Crystal  Symmetry  Method  Result
PtPd3Te8  #164  GGA-PBEsol  elastic stiffness constant C33 81.30 GPa; elastic stiffness constant C44 35.91 GPa; polycrystalline Poisson's ratio ν (Hill average) 0.290; polycrystalline longitudinal elastic wave velocity vl 3.609 km s⁻¹; transverse elastic wave velocity in the polycrystal 1.962 km s⁻¹; Debye temperature from elastic wave velocities 226.0 K
CaAu4Ag2  #139  GGA-PBEsol  elastic stiffness constant C33 190.2 GPa; elastic stiffness constant C44 16.33 GPa; polycrystalline Poisson's ratio ν (Hill average) 0.389; polycrystalline longitudinal elastic wave velocity vl 3.368 km s⁻¹; transverse elastic wave velocity in the polycrystal 1.433 km s⁻¹; Debye temperature from elastic wave velocities 180.9 K
HgAsP  R3m  r²SCAN  elastic stiffness constant C33 20.69 GPa; elastic stiffness constant C44 3.08 GPa; polycrystalline Poisson's ratio ν (Hill average) 0.266
Pd7Ag2  P-31m  GGA-PBEsol  elastic stiffness constant C33 290.0 GPa; elastic stiffness constant C44 47.06 GPa; polycrystalline Poisson's ratio ν (Hill average) 0.362; polycrystalline longitudinal elastic wave velocity vl 4.658 km s⁻¹; transverse elastic wave velocity in the polycrystal 2.168 km s⁻¹; Debye temperature from elastic wave velocities 295.0 K
Zr6Ga2P  #189  r²SCAN  elastic stiffness constant C33 200.0 GPa; elastic stiffness constant C44 81.54 GPa; polycrystalline Poisson's ratio ν (Hill average) 0.257; polycrystalline longitudinal elastic wave velocity vl 5.774 km s⁻¹; transverse elastic wave velocity in the polycrystal 3.301 km s⁻¹; Debye temperature from elastic wave velocities 402.1 K
Zr2VCo3  #194  GGA-PBEsol  elastic stiffness constant C33 324.6 GPa; elastic stiffness constant C44 49.68 GPa; polycrystalline Poisson's ratio ν (Hill average) 0.317; polycrystalline longitudinal elastic wave velocity vl 6.005 km s⁻¹; transverse elastic wave velocity in the polycrystal 3.106 km s⁻¹; Debye temperature from elastic wave velocities 431.6 K
MgTiZn  #129  GGA-PBEsol  elastic stiffness constant C33 107.9 GPa; elastic stiffness constant C44 60.74 GPa; polycrystalline Poisson's ratio ν (Hill average) 0.237; polycrystalline longitudinal elastic wave velocity vl 5.397 km s⁻¹; transverse elastic wave velocity in the polycrystal 3.167 km s⁻¹; Debye temperature from elastic wave velocities 404.7 K
TaIrCo  P63/mmc  GGA-PBEsol  elastic stiffness constant C33 567.8 GPa; elastic stiffness constant C44 109.6 GPa; polycrystalline Poisson's ratio ν (Hill average) 0.307